Crystal, Space group, Functional, Enthalpy of formation [eV/atom]
AgPbCuO4, Imma, r2SCAN, -0.6
Pt6Y2B, R-3m, r2SCAN, -1.1
CuCeSrTe3, Cmcm, r2SCAN+rVV10, -1.4
SnK4S4, P4_2/nmc, r2SCAN+rVV10, -1.2
Sn3RuNd, Pm-3n, r2SCAN, -0.5
InMg2N, R-3m, r2SCAN, -0.6
GaCu4Ni4, I4/mmm, r2SCAN, -0.1
TiVCP, P63mc, r2SCAN, -1.0